Computed values

Ba₃GeTe₄ (space group P4/mmm) / TASK / onset of strong absorption (10 per μm) 1.627 eV / reflectance at 589 nm 45.06 % / refractive index at 589 nm 1.938 / extinction coefficient at 589 nm 2.341 / refractive index at 193 nm 2.085 / extinction coefficient at 193 nm 1.366
Mo₂CdC (space group R3m) / r2SCAN / theoretical band gap 0.0 eV
InScN2 (space group P3m1) / PBEsol (remark: doubtful) / mean electronic relative permittivity 7.992 / long-wavelength refractive index (mean over directions) 2.827
Cd4ZnSe3STe (space group C2), C2 order with 50% unlike pairs / SevenNet-l3i5 (machine-learned potential) / shear modulus (Hill average) 14.87 GPa / Young's modulus (Hill average) 40.25 GPa / highest zone-centre vibration of the computed cell 253.3 cm⁻¹ / energy relative to the Imm2 order with 40% unlike pairs -0.238 meV/atom / Poisson's ratio (Hill average) 0.353 / longitudinal speed of sound in a polycrystal 3.541 km/s
TiPt₂Al₅ (space group I4/mmm) / vdW-DF-C09 / formation energy -0.7 eV/atom
RuCu₃Al₈ (space group C222), biaxially strained by +1.2% in the (010) plane / LDA / density of states within about 0.4 eV of the Fermi level 0.411 states/eV per atom
PbGe₁₄Si (space group P3m1) / PET-OMat-S (machine-learned potential) / formation energy 0.1 eV/atom
CaOsN3 (space group Cmcm) / r2SCAN / volume 14 Å³/atom
In₄HgS₃ (space group P2/c) / r2SCAN / density of states within about 0.4 eV of the Fermi level 0.260 states/eV per atom
FeCo₂Ni (space group I4̄m2), biaxially strained by -1.6% in the (001) plane / LDA / volume 10 Å³/atom
GaAl₄AsSb₄ (space group Imm2), 3 GPa / r2SCAN / lattice constant a 4.237 Å / lattice constant b 21.18 Å / lattice constant c 5.968 Å / density 4.585 g/cm³ / mean distance to the nearest neighbour 2.551 Å / shortest distance from Al to its first shell of neighbours 2.435 Å
NbMnCoPt (space group Pmmm) / LDA / volume 13 Å³/atom
Rb₂SnPbAsBi (space group Pm) / HSE06 / theoretical band gap 0.4 eV
CsScSe₂ (space group Immm), 8 GPa / MACE-MPA-0 (machine-learned potential) / volume 29 Å³/atom
Nb₃Hf₃GeSi₂ (space group P6̄2m), same cell size and shape as Zr₃Hf₃GeSi₂ / r2SCAN / density of states within about 0.2 eV of the Fermi level 0.473 states/eV per atom
V₂S₃O₉ (space group P1) / r2SCAN / largest spin moment on one atom 1.830 μB